* Pb2CdSnSe4 (space group R-3m, #166): DFT-LDA lowest optical phonon at the zone centre (negative if imaginary) 44.13 cm⁻¹
* Co2ZrGe2 (space group I4/mmm): PET-OMat-S (machine-learned potential) (remark: without LO-TO splitting) highest zone-center phonon 323 cm⁻¹
* ordered In0.25Ga0.75P0.75As0.25 (space group Amm2, #38), uniaxially strained by +0.5% along [001]: GFN1-xTB (tight binding) lowest optical phonon at the zone centre (negative if imaginary) 49.29 cm⁻¹
* Y2In2Se3S3 (space group Cm): rVV10 bulk modulus 38 GPa
* Ba6Se3TeS2 (space group C2/m, #12), (001) in-plane biaxial strain of -1%: PET-OMat-S (machine-learned potential) volume 36.8 Å³ per atom
* Co3MgC (space group Pm-3m, #221), same cell size and shape as Co3ZnC: DFT-LDA density of states within about 0.2 eV of the Fermi level 0.868 states/eV per atom, spin polarisation near the Fermi level -22.01 %, largest spin moment on one atom 0.266 μB
* VW (space group Fd-3m, #227): DFT-LDA density of states within about 0.2 eV of the Fermi level 0.829 states/eV per atom, mean Fermi velocity 5.506 10⁵ m/s
* 6H-silicon carbide, (0001) in-plane biaxial strain of +1.6%: PET-OMat-S (machine-learned potential) mean lattice thermal conductivity at 300 K 248.1 W/(m K), lattice thermal conductivity across the c axis at 300 K 276.7 W/(m K), lattice thermal conductivity along the c axis at 300 K 190.9 W/(m K), mean lattice thermal conductivity at 300 K with a single isotope of each element 273.9 W/(m K); vs experiment: SiC (6H, P63mc): thermal conductivity 4.9 W/(cm K) (293 K, doping 1e17 cm-3); unstrained SiC (6H, P63mc): thermal conductivity 4.9 W/(cm K) (in the basal plane, 298 K), thermal conductivity 273 W/(m K) (single crystal, along c, 300 K, semi-insulating)
* MoCo2 (space group Immm, #71), (001) in-plane biaxial strain of +2%: DFT (r2SCAN) lowest optical phonon at the zone centre (negative if imaginary) 144.8 cm⁻¹
* P4Te3 (space group R-3m, #166): PET-OMAD-S (machine-learned potential) bulk modulus 65 GPa
* Cr4In (space group P-1): DFT (PBEsol) (remark: doubtful: it relaxed to a cell whose proportions differ from the given one's by over 8%) volume 12.8 Å³ per atom
* BaZn2AgGe (space group I4mm, #107): PET-MAD-S 1.6 (machine-learned potential) bulk modulus 53 GPa